La3Ni4Ga4 (space group I-43m); DFT (r2SCAN); 5d-projected local density of states at the Fermi level per eV per lanthanum atom 0.72; 4f-projected local density of states at the Fermi level per eV per lanthanum atom 0.065; 3d-projected local density of states at the Fermi level per eV per nickel atom 0.52; 4s-projected local density of states at the Fermi level per eV per gallium atom 0.015; 4p-projected local density of states at the Fermi level per eV per gallium atom 0.36
AuPd6Sn (space group No. 123); DFT (r2SCAN); 4d-projected local density of states at the Fermi level per eV per palladium atom 0.70; 5d-projected local density of states at the Fermi level per eV per gold atom 0.21; 5s-projected local density of states at the Fermi level per eV per tin atom 0.16; 5p-projected local density of states at the Fermi level per eV per tin atom 0.24
FeMn3Ti2 (space group No. 194); DFT (r2SCAN); 3d-projected local density of states at the Fermi level per eV per titanium atom 0.72; 3d-projected local density of states at the Fermi level per eV per manganese atom 0.57; 3d-projected local density of states at the Fermi level per eV per iron atom 0.49
Ir2AgZn3 (space group Cmmm); DFT (r2SCAN); 5d-projected local density of states at the Fermi level per eV per iridium atom 0.26; 4d-projected local density of states at the Fermi level per eV per silver atom 0.031; 3d-projected local density of states at the Fermi level per eV per zinc atom 0.010
Ir4La2NiSn3 (space group No. 115); DFT (r2SCAN); 5d-projected local density of states at the Fermi level per eV per lanthanum atom 0.48; 4f-projected local density of states at the Fermi level per eV per lanthanum atom 0.078; 3d-projected local density of states at the Fermi level per eV per nickel atom 1.05; 5d-projected local density of states at the Fermi level per eV per iridium atom 0.40; 5s-projected local density of states at the Fermi level per eV per tin atom 0.058; 5p-projected local density of states at the Fermi level per eV per tin atom 0.28
Cu4Sr5 (space group No. 193); DFT (r2SCAN); 4d-projected local density of states at the Fermi level per eV per strontium atom 0.80; 3d-projected local density of states at the Fermi level per eV per copper atom 0.043
CrSeTe3V2 (space group No. 8); DFT (r2SCAN); 3d-projected local density of states at the Fermi level per eV per chromium atom 0.11; 3d-projected local density of states at the Fermi level per eV per vanadium atom 0.57; 5s-projected local density of states at the Fermi level per eV per tellurium atom 0.004; 5p-projected local density of states at the Fermi level per eV per tellurium atom 0.096; 4p-projected local density of states at the Fermi level per eV per selenium atom 0.083
FeLaZn11 (space group No. 12); DFT (r2SCAN); 5d-projected local density of states at the Fermi level per eV per lanthanum atom 0.67; 4f-projected local density of states at the Fermi level per eV per lanthanum atom 0.070; 3d-projected local density of states at the Fermi level per eV per iron atom 0.93; 3d-projected local density of states at the Fermi level per eV per zinc atom 0.007
AlMn5Ti4 (space group No. 123); DFT (r2SCAN); 3d-projected local density of states at the Fermi level per eV per titanium atom 0.66; 3d-projected local density of states at the Fermi level per eV per manganese atom 0.82; 3p-projected local density of states at the Fermi level per eV per aluminum atom 0.21
Ba11Sr4 (space group No. 136); DFT (r2SCAN); 5d-projected local density of states at the Fermi level per eV per barium atom 1.01; 4d-projected local density of states at the Fermi level per eV per strontium atom 0.49
La3Si3Zn (space group No. 44); DFT (r2SCAN); 5d-projected local density of states at the Fermi level per eV per lanthanum atom 0.70; 4f-projected local density of states at the Fermi level per eV per lanthanum atom 0.059; 3d-projected local density of states at the Fermi level per eV per zinc atom 0.010; 3p-projected local density of states at the Fermi level per eV per silicon atom 0.099
NbRh2Zr3 (space group No. 123); DFT (r2SCAN); 4d-projected local density of states at the Fermi level per eV per zirconium atom 0.54; 4d-projected local density of states at the Fermi level per eV per niobium atom 1.20; 4d-projected local density of states at the Fermi level per eV per rhodium atom 0.35